Computed values

We ran r²SCAN on the (11-20) face of La1 Se5 Y4 (R-3m) (t_film = 6.1 Å) and found that its surface energy per unit area is 0.93 J/m².
We ran HISS on Hf1 S2 Se2 V1 (Pm) and found that its theoretical E_gap is 0.00 eV.
When the (100) face of Cu1 Ni1 Si2 Zr1 (I-4m2) (t_film = 7.4 Å) is calculated with HSE06, the N(E) within ~0.2 eV of E_F is 0.467 states/eV per atom.
We ran HSE06 on the (10-10) face of Mn1 Ni5 (P-62m) (t_film = 3.7 Å) and found that its E_vac − E_F is 4.22 eV.